Computed values

At the harmonic transition-state theory on RPBE//rev-vdW-DF2 level, the reaction Ru(C6H6)(chd)* → Ru(cyclo[CCHCHCHCHCH])(chd)* + H* on Al-terminated RuAl(100) precovered with 16.1 H per nm² (1.61 nm² cell, chd: 1,3-cyclohexadiene) (remark: the barrier may be too high, as the path starts above the reactants' lowest state; may be too fast, as any rise to the separated fragments isn't counted) shows a log10 of the rate constant of the forward reaction in s⁻¹ at 200 °C of 1.0, a log10 of the rate constant of the forward reaction in s⁻¹ at 300 °C of 3.2 and a log10 of the rate constant of the forward reaction in s⁻¹ at 400 °C of 4.7. At the harmonic transition-state theory on optB88-vdW//rev-vdW-DF2 level, the reaction Rh(acac)(cod)* + O* → Rh(CH3C(O)CHC(CH2)O)(cod)* + OH* on Rh(111) precovered with 7.6 O per nm² (1.57 nm² cell, acac: acetylacetonate, cod: 1,5-cyclooctadiene) (remark: the same calculation in rev-vdW-DF2 missed its lab check on clean surfaces' barriers; the layer rearranges into a higher form than its reference, and a lower one may exist; the layer has a lower arrangement that the search missed; the search may have missed a lower arrangement of the layer; may be too fast, as any rise to the separated fragments isn't counted) shows a common logarithm of the rate constant of the forward reaction in s⁻¹ per site, at 200 °C and unit coverages of -1.1, a common logarithm of the rate constant of the forward reaction in s⁻¹ per site, at 300 °C and unit coverages of 1.3 and a common logarithm of the rate constant of the forward reaction in s⁻¹ per site, at 400 °C and unit coverages of 3.0. At the harmonic transition-state theory on RPBE//rev-vdW-DF2 level, the reaction Hf(MeCp)2N* → Hf(MeCp)2* + N* on Hf/N-terminated HfN(100) (remark: an adsorbate's ring lies on the surface, and has nearly left its metal; the barrier may be far too high, as the path may not begin at the reactant's lowest pose) shows a log10 of the rate constant of the forward reaction in s⁻¹ at 200 °C of -15.3, a log10 of the rate constant of the forward reaction in s⁻¹ at 300 °C of -10.5 and a log10 of the rate constant of the forward reaction in s⁻¹ at 400 °C of -7.2. According to harmonic transition-state theory on optB88-vdW//rev-vdW-DF2, CO$_{2}$(ads) → CO(ads) + O(ads) on Ir(211) with a preadsorbed CO density of 7.3 nm⁻² (simulation cell of 1.09 nm² in the surface plane) (remark: the same calculation in rev-vdW-DF2 missed its lab check on clean surfaces' barriers; the layer rearranges into a lower form than its reference; the layer has a lower arrangement that the search missed; the barrier may be too high, as the path starts above the reactants' lowest state; counts from the reactant's rearranged layer) has a log10 of the rate constant of the forward reaction in s⁻¹ at 200 °C of 5.0, a log10 of the rate constant of the forward reaction in s⁻¹ at 300 °C of 6.5 and a log10 of the rate constant of the forward reaction in s⁻¹ at 400 °C of 7.6. At the harmonic transition-state theory on optB88-vdW//rev-vdW-DF2 level, the reaction RuOF4* → RuOF3* + F* on Ru(0001) precovered with 15.7 Zn per nm² (1.02 nm² cell) (remark: the same calculation in rev-vdW-DF2 missed its lab check on clean surfaces' barriers; an adsorbed state may be short-lived; the barrier may be far too high, as the path may not begin at the reactant's lowest pose; may be too fast, as any rise to the separated fragments isn't counted) shows a log10 of the rate constant of the forward reaction in s⁻¹ at 200 °C of 7.7, a log10 of the rate constant of the forward reaction in s⁻¹ at 300 °C of 8.5 and a log10 of the rate constant of the forward reaction in s⁻¹ at 400 °C of 9.1. According to harmonic transition-state theory on optB88-vdW//rev-vdW-DF2, the dissociation of adsorbed MoO$_{2}$F$_{2}$ into adsorbed MoO$_{2}$F and F on CH$_{3}$-precovered Mo(110) (7.1 CH$_{3}$ per nm²) (simulation cell of 1.12 nm² in the surface plane) (remark: the same calculation in rev-vdW-DF2 missed its lab check on clean surfaces' barriers; the barrier may be too high, as the path starts above the reactants' lowest state; the saddle has no imaginary mode on a rigid slab; may be too fast, as any rise to the separated fragments isn't counted) has a log10 of the rate constant of the forward reaction in s⁻¹ at 200 °C of 3.1, a log10 of the rate constant of the forward reaction in s⁻¹ at 300 °C of 4.8, a log10 of the rate constant of the forward reaction in s⁻¹ at 400 °C of 6.0 and a log10 of the probability of reaction per impinging gas molecule at 300 °C, provided the layer does not block it of 0.0. At the harmonic transition-state theory on r2SCAN+rVV10//rev-vdW-DF2 level, the reaction HF* + O* → OH* + F* on Al/Cu-terminated η2-CuAl(001) (axes b < c < a) (remark: the same calculation in rev-vdW-DF2 missed its lab check on barriers) shows a common logarithm of the rate constant of the forward reaction in s⁻¹ per site, at 200 °C and unit coverages of 12.1, a common logarithm of the rate constant of the forward reaction in s⁻¹ per site, at 300 °C and unit coverages of 12.3, a common logarithm of the rate constant of the forward reaction in s⁻¹ per site, at 400 °C and unit coverages of 12.4 and a log10 of the site-normalized backward rate constant in s⁻¹ at unit coverages, 300 °C of -2.7. According to harmonic transition-state theory on optB88-vdW//rev-vdW-DF2, SiICH$_{3}$(ads) → CH$_{3}$(ads) + SiI(ads) on C49-TiSi$_{2}$(021) (Si termination, a < c < b) (remark: the same calculation in rev-vdW-DF2 missed its lab check on barriers) has a log10 of the rate constant of the forward reaction in s⁻¹ at 200 °C of -1.2, a log10 of the rate constant of the forward reaction in s⁻¹ at 300 °C of 1.3, a log10 of the rate constant of the forward reaction in s⁻¹ at 400 °C of 3.0 and a log10 of the site-normalized backward rate constant in s⁻¹ at unit coverages, 300 °C of -1.7. At the harmonic transition-state theory on r2SCAN+rVV10//rev-vdW-DF2 level, the reaction CH3CH2CH2* → CH3CHCH2* + H* on Si/Ti-terminated Ti5Si3(0001) (remark: the same calculation in rev-vdW-DF2 missed its lab check on barriers; run without spin, with rev-vdW-DF2's change with spin added; the program warned about an electronic state) shows a log10 of the rate constant of the forward reaction in s⁻¹ at 200 °C of 4.9, a log10 of the rate constant of the forward reaction in s⁻¹ at 300 °C of 6.3, a log10 of the rate constant of the forward reaction in s⁻¹ at 400 °C of 7.3 and a log10 of the site-normalized backward rate constant in s⁻¹ at unit coverages, 300 °C of -1.4. At the harmonic transition-state theory on rev-vdW-DF2 level, AlH$_{2}$(N(CH$_{3}$)$_{2}$)* → AlH$_{2}$* + N(CH$_{3}$)$_{2}$* on the Al-terminated Ni$_{2}$Al$_{3}$(10-11) surface (remark: this method missed its lab check on barriers; only an estimate, as no saddle converged) shows a log10 of the rate constant of the forward reaction in s⁻¹ at 200 °C of 5.7, a log10 of the rate constant of the forward reaction in s⁻¹ at 300 °C of 7.0, a log10 of the rate constant of the forward reaction in s⁻¹ at 400 °C of 7.9, a log10 of the site-normalized backward rate constant in s⁻¹ at unit coverages, 300 °C of 7.4 and a log10 γ at 300 °C, γ = reaction probability per gas-surface collision of 0.0. According to harmonic transition-state theory on r2SCAN+rVV10//rev-vdW-DF2, the reaction Cu(hfac)2* → Cu(hfac)* + hfac* on Al-terminated θ-CuAl2(001) precovered with 10.9 H per nm² (1.83 nm² cell, hfac: hexafluoroacetylacetonate) (remark: the same calculation in rev-vdW-DF2 missed its lab check on clean surfaces' barriers; the surface itself rearranges; the layer rearranges into a higher form than its reference, and a lower one may exist; it may split as it lands; the saddle has no imaginary mode on a rigid slab; may be too fast, as any rise to the separated fragments isn't counted) has a log10 of the rate constant of the forward reaction in s⁻¹ at 200 °C of 11.4, a log10 of the rate constant of the forward reaction in s⁻¹ at 300 °C of 11.6 and a log10 of the rate constant of the forward reaction in s⁻¹ at 400 °C of 11.7. According to harmonic transition-state theory on r2SCAN+rVV10//rev-vdW-DF2, the reaction Hf(CH3O)(MeCp)2(CH3)* → Hf(CH3O)(MeCp)2(CH2)* + H* on Si-terminated HfSi(210) (axes b < c < a) (remark: the same calculation in rev-vdW-DF2 missed its lab check on barriers) has a log10 of the rate constant of the forward reaction in s⁻¹ at 200 °C of -0.1, a log10 of the rate constant of the forward reaction in s⁻¹ at 300 °C of 2.2, a log10 of the rate constant of the forward reaction in s⁻¹ at 400 °C of 3.9, a log10 of the site-normalized backward rate constant in s⁻¹ at unit coverages, 300 °C of -2.4 and a log10 γ at 300 °C, γ = reaction probability per gas-surface collision of -1.6. At the harmonic transition-state theory on rev-vdW-DF2 level, the reaction SiCl4* → SiCl3* + Cl* on Si-terminated NiSi2(111) precovered with 15.6 Si per nm² (1.15 nm² cell) (remark: this method missed its lab check on clean surfaces' barriers; may be too fast, as any rise to the separated fragments isn't counted) shows a log10 of the rate constant of the forward reaction in s⁻¹ at 200 °C of 6.7, a log10 of the rate constant of the forward reaction in s⁻¹ at 300 °C of 7.7, a log10 of the rate constant of the forward reaction in s⁻¹ at 400 °C of 8.4 and a log10 γ at 300 °C, γ = reaction probability per gas-surface collision of -5.3. At the harmonic transition-state theory on r2SCAN+rVV10//rev-vdW-DF2 level, the reaction Al(CH3CH(CH2)CH3)(MeCp)* → Al(MeCp)* + CH3CH(CH2)CH3* on Al-terminated D023-ZrAl3(110) (remark: the same calculation in rev-vdW-DF2 missed its lab check on barriers; the saddle has no imaginary mode on a rigid slab) shows a log10 of the rate constant of the forward reaction in s⁻¹ at 200 °C of 10.7, a log10 of the rate constant of the forward reaction in s⁻¹ at 300 °C of 11.0, a log10 of the rate constant of the forward reaction in s⁻¹ at 400 °C of 11.1 and a log10 of the site-normalized backward rate constant in s⁻¹ at unit coverages, 300 °C of 8.8. At the harmonic transition-state theory on rev-vdW-DF2 level, CH$_{3}$CH(CH$_{3}$)NC(CH$_{2}$)NCH(CH$_{3}$)CH$_{3}$(ads) → CH$_{3}$CH(CH$_{3}$)NC(CH)NCH(CH$_{3}$)CH$_{3}$(ads) + H(ads) on CoSi$_{2}$(110) with mixed Co/Si termination (remark: this method missed its lab check on barriers) shows a log10 of the rate constant of the forward reaction in s⁻¹ at 200 °C of 7.4, a log10 of the rate constant of the forward reaction in s⁻¹ at 300 °C of 8.4, a log10 of the rate constant of the forward reaction in s⁻¹ at 400 °C of 9.1 and a log10 of the site-normalized backward rate constant in s⁻¹ at unit coverages, 300 °C of 6.4.